First-principles data

When the gas-phase ion-pair formation e⁻ + HfCl(OH) → HfCl⁺ + OH⁻ + e⁻ is calculated with ωB97M-V//ωB97X-D3(BJ) (remark: not checked against measurements; the spin-orbit correction may lower a closed shell slightly too much; spin-contaminated), the thermochemical threshold at 0 K is 11.04 eV.
We ran PBE0-D3(BJ) on gaseous Hf(NMe2)4(NMe3) and found that its dipole moment of the molecule, μ is 3.40 D, its ε_HOMO is -5.06 eV, its calculated ε_LUMO − ε_HOMO is 4.71 eV, its zero-point energy (ZPE) is 1175.8 kJ mol⁻¹, its standard absolute molar entropy, 298 K is 733 J/(mol K) and its calculated harmonic wavenumber of the strongest IR absorption band is 2942 cm-1.
We ran B2GP-PLYP-D3(BJ)//ωB97X-D3(BJ) on the gas-phase dissociative ionization e⁻ + GeF4(NHMe2) → GeF3(NHMe2) + F⁺ + 2 e⁻ (remark: not checked against measurements) and found that its thermochemical threshold at 0 K is 22.71 eV.
We ran r2SCAN ΔSCF on r2SCAN+rVV10 geometries on a Cl atom (bonded to 3 Mo of the surface) of the adsorbed product of the step TaCl5 → TaCl4* + Cl* on adsorbate-free Mo(110) (coverage 0.89 per nm²) (remark: its lab check passed, but had no case like this; the product may have lower forms) and found that its Cl 2p3/2 XPS peak position on a Fermi-referenced binding-energy scale calibrated with one measured line is 199.31 eV.